DFT results

crystal, space group, system, theory, AMSET hole mobility along the second-best axis at 600 K [cm²/Vs], fraction of hole scattering due to polar phonons in the pure crystal at 600 K [%], polar optical phonon scattering rate of holes in the pure crystal at 600 K [per ps], hole mobility at p = 10¹⁹ cm⁻³ and 600 K (AMSET) [cm²/Vs], electrical conductivity σ computed with AMSET for 10¹⁹ cm⁻³ hole doping at 600 K [S/cm], peak thermoelectric power factor (PF) for holes along the most favorable axis calculated with AMSET at 600 K [μW/(cm K²)]
Ca6 F1 N1 Sn2, "Fm-3m, #225", "temperature: 600, carriers: holes, doping: 19", DFT (r2SCAN), 137, 98, 68.2, 113, 184, 14.3